Q: What does r2SCAN+rVV10 give for F2 In1 O4 Re1 [P-1, no. 2]?
A: The density is 5.81 g/cm³, the energy above competing phases is 0 meV/atom and the cohesive energy is 5.06 eV/atom.

Q: What does r2SCAN give for Al4 Fe1 Hf1 In1 [P4/mmm, no. 123]?
A: The density is 6.41 g/cm³, the cohesive energy is 4.23 eV/atom and the states at Fermi level is 0.44 per eV per atom.

Q: What does r2SCAN give for Y2Rh3Si5 [Ibam]?
A: The density is 6.38 g/cm³, the energy above competing phases is -24 meV/atom, the cohesive energy is 5.82 eV/atom and the states at Fermi level is 0.38 per eV per atom.

Q: What does r2SCAN give for Ca1 O6 Y2 Zr1 [R3, no. 146]?
A: The density is 4.80 g/cm³, the energy above competing phases is 35 meV/atom and the cohesive energy is 7.00 eV/atom.

Task: estimate the r2SCAN result for Fe1 N1 Ni1 [P4/mmm, no. 123].
Answer: density 7.31 g/cm³, energy above competing phases 97 meV/atom, cohesive energy 4.73 eV/atom and states at Fermi level 0.58 per eV per atom

Task: estimate the PBE result for B3 Gd1 O6 [C2/c, no. 15].
Answer: density 4.67 g/cm³, energy above competing phases -4 meV/atom and cohesive energy 6.84 eV/atom

Task: estimate the r2SCAN result for O2 W1 [Pbcn, no. 60].
Answer: density 10.97 g/cm³, energy above competing phases 51 meV/atom, cohesive energy 6.60 eV/atom and states at Fermi level 0.17 per eV per atom
In experiments on O2 W1 (P21/c), the cohesive energy is 6.71 eV per atom (heats of formation). In experiments on O2 W1 (monoclinic, P21/c), the density is 10.8 g/cm³ (298 K).

Q: What does r2SCAN give for O4 Pu1 V1 [I41/amd, no. 141]?
A: The density is 6.97 g/cm³, the energy above competing phases is -16 meV/atom and the cohesive energy is 6.34 eV/atom.

Q: What does PBE give for Bi1 Na3 O4 [P2/c, no. 13]?
A: The density is 5.20 g/cm³, the energy above competing phases is -63 meV/atom and the cohesive energy is 3.65 eV/atom.

Task: estimate the r2SCAN result for MnAu2 [Pnma].
Answer: density 14.77 g/cm³, energy above competing phases 51 meV/atom, cohesive energy 3.61 eV/atom and states at Fermi level 0.36 per eV per atom
When MnAu2 (body-centred tetragonal, I4/mmm) is measured, the density is 15.33 g/cm³ (powder, Debye-Scherrer X-ray diffraction).

Task: estimate the vdW-DF-cx result for Br6 Cl2 Pt1 Sn1 [P1, no. 1].
Answer: density 4.95 g/cm³ and energy above competing phases 16 meV/atom

Task: estimate the r2SCAN result for Rb2TlVO4 [Imm2].
Answer: density 5.01 g/cm³, energy above competing phases -20 meV/atom and cohesive energy 4.59 eV/atom

Q: What does r2SCAN+U give for Ca1 Mn1 O3 [R-3c, no. 167]?
A: The density is 4.61 g/cm³ and the energy above competing phases is 22 meV/atom.

Q: What does PBE give for B2 Ho1 Ir1 [Pnma, no. 62]?
A: The density is 12.58 g/cm³, the energy above competing phases is -62 meV/atom and the states at Fermi level is 0.15 per eV per atom.

Task: estimate the r2SCAN result for Li3 Mg1 O5 P1 [Pna21, no. 33].
Answer: density 2.53 g/cm³, energy above competing phases 85 meV/atom and cohesive energy 4.98 eV/atom

Task: estimate the PBE result for B4 Ni4 Tm1 [P42/n, no. 86].
Answer: density 7.90 g/cm³, energy above competing phases 69 meV/atom and states at Fermi level 0.50 per eV per atom